{"formula": "Hf3Ge3N8", "sg": "Imm2", "xc": "PBEsol", "lowest optical phonon at the zone centre (negative if imaginary) [cm⁻¹]": 73.80}
{"formula": "Nb₆CN₂", "sg": "P3̄m1", "case": "-2% biaxial strain in the (0001) plane", "xc": "r2SCAN", "volume [Å³ per atom]": 13.5}
{"formula": "Cd₂PdLi", "sg": "Fm3̄m", "case": "at 5 GPa", "xc": "r2SCAN", "volume [Å³ per atom]": 16.2}
{"formula": "Sn₂S₃Se", "sg": "Cm", "xc": "HSE06@PBE", "theoretical band gap [eV]": 1.25}
{"formula": "Si3C2Ge", "sg": "Cmc21", "xc": "PBEsol", "formation energy [eV per atom]": 0.09}
{"formula": "VTl₃Se₄", "sg": "I4̄3m", "xc": "PBE", "lattice constant a [Å]": 7.906, "density [g/cm³]": 6.587, "mean distance to the nearest neighbour [Å]": 2.646}
{"formula": "NiBF5", "sg": "P4/n", "xc": "r2SCAN", "largest spin moment on one atom [μB]": 1.780}
{"formula": "Co₃Fe", "sg": "Pm3̄m", "xc": "optB88-vdW", "remark": "doubtful", "mean Fermi velocity [10⁵ m/s]": 2.936}